Calculated properties

According to hybrid DFT (HSE06), rhombohedral KCN [#160] (pressurized to 20 GPa) has a volume of 13.2 Å³/atom.
At the WC level, rhombohedral Nb3TaC3 [#160] shows a DOS near E_F (about ±0.2 eV) of 0.393 states/eV per atom.